Task: estimate the r2SCAN+rVV10 result for single-layer WS<sub>2</sub> on a Sb(01-12) electrode.
Answer: ideal work of separation (unrelaxed) 0.340 J/m2, equilibrium interlayer distance d<sub>eq</sub> 3.40 Å, work function Φ of the contact 4.149 eV and vacuum-level shift ΔE<sub>vac</sub> upon sheet adsorption 0.156 eV

Task: estimate the HSE06+SOC result for the GaAs<sub>0.6875</sub>P<sub>0.3125</sub>/AlAs<sub>0.0625</sub>P<sub>0.9375</sub> heterojunction on a (001) GaAs substrate.
Answer: conduction band lineup (second layer measured from the first layer) -0.469 eV, valence band lineup (first layer measured from the second layer) 0.790 eV, theoretical energy gap of the first layer 1.550 eV and theoretical energy gap of the second layer 1.871 eV

Task: estimate the r2SCAN+rVV10 result for Pd(111) on aluminium diboride-structured ScB<sub>2</sub>(10−11) (remark: this method failed its lab check).
Answer: interface separation energy 3.97 J/m2, interfacial work of adhesion (bounded above by 2γ of the metal) 3.78 J/m2 and equilibrium contact angle 0 degrees

Task: estimate the r2SCAN+rVV10 result for hexagonal C(0001)/GaP(110) (remark: this method failed a lab check: work of separation).
Answer: work of separation per unit area 0.26 J/m2

Q: What does r2SCAN+rVV10 give for two-layer VPS<sub>4</sub>?
A: The normal stiffness is 45.0 GPa/nm, the in-plane interlayer spring constant per unit area (k<sub>∥</sub>) is 17.2 GPa/nm and the interlayer gap between outermost atomic planes is 2.457 Å.

Task: estimate the DFT-HSE06 result for C54-TiSi<sub>2</sub>(010)//Si(001) interface, Ge on Si site (1.35×10¹⁴/cm²) (remark: an idealized interface; the same calculation in r2SCAN failed its lab check).
Answer: n-type SBH 0.38 eV and SBH for holes 0.77 eV

Task: estimate the a dielectric-dependent hybrid+SOC result for the KNb<sub>0.75</sub>Sb<sub>0.25</sub>O<sub>3</sub>/LaScO<sub>3</sub> heterojunction on a (001) GdScO<sub>3</sub> substrate (remark: this method failed a lab check: barrier for electrons).
Answer: conduction band lineup (second layer measured from the first layer) 3.354 eV

Task: estimate the r2SCAN with HSE06 band edges result for Pd3P on SiGe(001) (remark: this method failed its lab check).
Answer: Schottky barrier to the conduction band 0.70 eV and Schottky barrier to the valence band 0.33 eV